Simulation summary

Task: estimate the PBEsol result for a neutral Co-on-Pt antisite (next to 6 Co, 2 Pt and 4 Ta) in TiTaCo4Pt2 in Pmm2 (32-atom cell, from the pure elements).
Answer: formation energy E_f 0.57 eV